First-principles data

When the gas-phase protonolysis TS for AlF2I + HI → AlFI2 + HF (on the singlet potential energy surface) is calculated with ωB97X-D3(BJ), the d(Al–F) of the breaking bond is 1.77 angstrom, the Mayer bond index of the breaking Al···F bond is 0.75, the d(H–I) of the breaking bond is 1.81 angstrom, the Mayer bond index of the breaking H···I bond is 0.61, the forming Al–I bond length is 2.66 angstrom and the Mayer bond order of the forming Al-I bond is 0.67.
We ran ωB97X-D3(BJ) on the product complex of the gas-phase ligand exchange MoO2F2 + Al(N(CH3)2)3 → MoO2(N(CH3)2)F + Al(N(CH3)2)2F (singlet spin state) and found that its r_Al–F (bond formed during the reaction) is 1.67 angstrom and its Mayer bond order (MBO) of the Al–F bond created during the reaction is 1.08.
We ran ωB97X-D3(BJ) on the pre-reactive complex for gas-phase ligand exchange between ReF6 and AlH3 to form ReHF5 and AlH2F (in the doublet electronic state) and found that its r_Al–F (bond formed during the reaction) is 2.10 angstrom and its Mayer bond order (MBO) of the Al–F bond created during the reaction is 0.22.
We ran ωB97X-D3(BJ) on the exit-channel complex of the gas-phase AlF3 + BBr3 → AlBrF2 + BBr2F ligand exchange (singlet spin state) and found that its distance between the Al and F atoms whose bond is broken in the reaction is 3.58 angstrom, its Al-F Mayer bond order (bond broken by the reaction) is 0.00, its distance between the B and Br atoms whose bond is broken in the reaction is 4.32 angstrom, its B-Br Mayer bond order (bond broken by the reaction) is 0.00, its r_Al–Br (bond formed during the reaction) is 2.22 angstrom and its Mayer bond order (MBO) of the Al–Br bond created during the reaction is 1.25.
We ran ωB97X-D3(BJ) on the reactant complex of the gas-phase ligand exchange WOF4 + Al(N(CH3)2)3 → WO(N(CH3)2)F3 + Al(N(CH3)2)2F (singlet spin state) and found that its r_Al–F (bond formed during the reaction) is 3.52 angstrom and its Mayer bond order (MBO) of the Al–F bond created during the reaction is 0.00.
When an intermediate complex in the ligand exchange Mo(CH3)3F3 + Al(CH3)3 → Mo(CH3)4F2 + Al(CH3)2F in the gas phase (singlet state, old and new bonds both present) is calculated with ωB97X-D3(BJ), the r_Al–F (bond formed during the reaction) is 1.76 angstrom and the Mayer bond order (MBO) of the Al–F bond created during the reaction is 0.64.